Substitutional H on the O site (H_O) (4-fold site) in NiCu3O6 in Cmmm (site fraction 1/18) was studied in PBEsol, where its density of states within about 0.4 eV of the Fermi level equals 0.661 states/eV per atom, its spin polarisation near the Fermi level equals -1.53 %, its net spin moment of the cell equals 0.921 μB and its largest spin moment on one atom equals 0.248 μB.
Rh substituting for Fe in RbFe2Te3 in C2221 (1 in 8) was studied in r2SCAN (remark: doubtful: the cells may differ in a second way, such as a distortion that only some of them made, so their differences needn't come from the stated change), where its density of states within about 0.4 eV of the Fermi level equals 0.403 states/eV per atom.
Within PBEsol, a neutral N interstitial in La4Si3 in I-43d (28-atom cell) is found to have a density of states within about 0.4 eV of the Fermi level of 0.678 states/eV per atom.
A15 V3Si was studied in HISS, where its density of states within about 0.4 eV of the Fermi level equals 0.842 states/eV per atom.
Within PBEsol, substitutional W on the Ti site (W_Ti) (next to 8 Ti) in Ti5Nb2Au in I4/mmm (site fraction 1/20) is found to have a density of states within about 0.4 eV of the Fermi level of 1.403 states/eV per atom.
Within TPSS, Y2Pt2Sn in P4/mbm is found to have a density of states within about 0.4 eV of the Fermi level of 0.530 states/eV per atom.
Within HSE06, substitutional Pb on the Sn site (Pb_Sn) in V3Sn in P4/mmm (site fraction 1/8) is found to have a density of states within about 0.4 eV of the Fermi level of 0.648 states/eV per atom.
Substitutional Pd on the Cu site (Pd_Cu) in TiCu2 in Fd-3m (site fraction 1/16) was studied in HISS, where its density of states within about 0.4 eV of the Fermi level equals 0.365 states/eV per atom, its spin polarisation near the Fermi level equals 9.27 %, its net spin moment of the cell equals 20.02 μB and its largest spin moment on one atom equals 1.828 μB.
Neutral antisite vanadium on the Mn sublattice in V6MnIn in Pm-3 (supercell of 32 atoms) was studied in MS-PBEl, where its density of states within about 0.4 eV of the Fermi level equals 1.027 states/eV per atom.
Within PBEsol, substitutional Ag on the Cu site (Ag_Cu) in Pt2CuAl in Pmmm (site fraction 1/8) is found to have a density of states within about 0.4 eV of the Fermi level of 0.252 states/eV per atom.
Within r2SCAN, neutral antisite Pt on the Co sublattice (Pt_Co) in Fe5CoPt2 in I4/mmm (supercell of 32 atoms) is found to have a density of states within about 0.4 eV of the Fermi level of 0.766 states/eV per atom, a spin polarisation near the Fermi level of -64.67 %, a net spin moment of the cell of 66.5 μB and a largest spin moment on one atom of 2.987 μB.
Substitutional Ta on the Cu site (Ta_Cu) in theta-Al2Cu (with 6.25% tantalum) was studied in r2SCAN, where its density of states within about 0.4 eV of the Fermi level equals 0.339 states/eV per atom.
Nb4Pd9Pt3 in Cm was studied in optB88-vdW, where its density of states within about 0.4 eV of the Fermi level equals 0.562 states/eV per atom.
Within HSE06, ordered Hf0.875Ti0.125C in P4/mmm is found to have a density of states within about 0.4 eV of the Fermi level of 0.100 states/eV per atom.
Within HSE03, Pd substituting for Pt (next to 6 Al and 3 Zr) in ZrPtAl in P-62c (1 in 12) is found to have a density of states within about 0.4 eV of the Fermi level of 0.348 states/eV per atom.
A neutral missing Se atom (V_Se) (site 1 of 4) in SnPt3Se8 in P-3m1 (supercell of 36 atoms) was studied in r2SCAN+D3(BJ)-ATM+SOC, where its density of states within about 0.4 eV of the Fermi level equals 0.212 states/eV per atom.
Within optPBE-vdW, substitutional Te on the Se site (Te_Se) in Ni3InSnSe2 in R-3m (site fraction 1/8) is found to have a density of states within about 0.4 eV of the Fermi level of 0.595 states/eV per atom.
Mg3PtPd2 in P4/mmm was studied in HSE06, where its density of states within about 0.4 eV of the Fermi level equals 0.199 states/eV per atom.
Ba2PdZn3Ga4 in P-4m2 was studied in optB88-vdW, where its density of states within about 0.4 eV of the Fermi level equals 0.503 states/eV per atom.
Hf substituting for Al in NiAs-type AlAs in P63/mmc (1 in 18) was studied in LDA (remark: doubtful), where its density of states within about 0.4 eV of the Fermi level equals 0.174 states/eV per atom.
Mo substituting for Ta (site 1 of 2) in Ta3Nb5N8 in P-6m2 (11.1% Mo) was studied in r2SCAN, where its density of states within about 0.4 eV of the Fermi level equals 0.158 states/eV per atom.
Substitutional C on the N site (C_N) in Y2InN in R-3m (site fraction 1/7) was studied in HSEsol, where its density of states within about 0.4 eV of the Fermi level equals 0.411 states/eV per atom.
Within PBEsol, substitutional Cu on the Au site (Cu_Au) in Au12Ge in Im-3 (with 8.33% copper) is found to have a density of states within about 0.4 eV of the Fermi level of 0.333 states/eV per atom.
Within HSE06, Ti3CN2 in P4/nmm is found to have a density of states within about 0.4 eV of the Fermi level of 0.261 states/eV per atom.
Within r2SCAN, substitutional Bi on the Ge site (Bi_Ge) (site 2 of 3) in IrGe4 in P3121 (site fraction 1/24) is found to have a density of states within about 0.4 eV of the Fermi level of 0.189 states/eV per atom.
AgSnSiGeTe4 in P2/m was studied in r2SCAN, where its density of states within about 0.4 eV of the Fermi level equals 0.377 states/eV per atom and its energy of mixing from AgSnGe2Te4 and AgSnSi2Te4 in the P2/m structure equals 0.977 meV/atom.
A neutral V-on-Al antisite in V3W2Al in P4/mmm (24-atom cell) was studied in PBEsol, where its density of states within about 0.4 eV of the Fermi level equals 0.903 states/eV per atom.
Within HSE06, Au substituting for Ag in Hf2AgS4 in Fd-3m (25% Au) is found to have a density of states within about 0.4 eV of the Fermi level of 0.327 states/eV per atom.
Within r2SCAN+SOC, substitutional Ir on the Pt site (Ir_Pt) (4-fold site) in Pd3Pt2NiGe3 in Pm (site fraction 1/8) is found to have a density of states within about 0.4 eV of the Fermi level of 0.296 states/eV per atom.
A neutral missing Ta atom (V_Ta) (site 1 of 2) in HfTa2Nb3C6 in P3m1 (supercell of 48 atoms) was studied in r2SCAN, where its density of states within about 0.4 eV of the Fermi level equals 0.287 states/eV per atom.
Within r2SCAN+rVV10, substitutional Cd on the In site (Cd_In) (site 1 of 3) in Sr5In3 in Fmmm (site fraction 1/12) is found to have a density of states within about 0.4 eV of the Fermi level of 1.001 states/eV per atom.
Within rev-vdW-DF2, Li2IrBr4Cl2 in P-1 is found to have a density of states within about 0.4 eV of the Fermi level of 0.650 states/eV per atom and an energy of mixing from Li2IrCl6 and Li2IrBr6 in the R-3 structure of -0.562 meV/atom.